DFT results

With v2-sregTM, we obtain for ordered Si0.5Ge0.5 (No. 166) (-1.5% biaxial strain in the (0001) plane) a calculated min. direct gap of 0.890 eV. With HISS, we obtain for YTaGe (P4/nmm) a calculated energy gap of 0.00 eV. With SCAN+rVV10, we obtain for CoSnF6 (No. 148) (remark: doubtful: it includes the strain energy of another functional's geometry) a ΔHf of -2.50 eV per atom. Calculations on RbAlPH (No. 186) with hybrid DFT (HSE06) yield a calculated energy gap of 2.97 eV. Calculations on Mg2CdZn3O6 (No. 156) with MACE-MPA-0 (machine-learned potential) yield a ΔHf of -1.83 eV per atom. Calculations on BaZnGa2Si (No. 119) with SevenNet-0 (machine-learned potential) yield a minimum optical phonon frequency ω_min at the Γ point (imaginary modes negative) of 45.39 cm-1. With DFT (PBEsol), we obtain for Zr2AlN (No. 166) (on the lattice of Ti2AlN) an e-ph resistivity at room temperature (I ∥ ab) of 18.26 μΩ-cm, a phonon-limited resistivity along the c axis at room temperature of 28.43 μΩ-cm, an EPC constant λ of 0.390 and a 300 K electron mean free path of 8.628 nm. With DFT (r2SCAN), we obtain for ZrPtZnIn (F-43m) a crystal density of 10.83 g/cm3, a mean nearest-neighbor separation of 2.854 Å, an a of 6.590 Å and a ⟨dNN⟩ (Pt site, 8-fold coordination) of 2.854 Å.